Calculated properties

Calculations on a surface Zr atom (bonded to 6 O, and to N of the adsorbate; 1.3 Å below the adsorbate-free surface's top heavy atom) beside intact adsorbed NMe3 on pristine monoclinic ZrO₂(1̄11) (coverage 0.75 per nm²) with r2SCAN on r2SCAN+rVV10 geometries yield a Bader atomic charge q(Zr) in the electronic ground state of 2.63 e and a Bader atomic charge q(Zr) in the core-hole final state, hole charge counted of 2.65 e.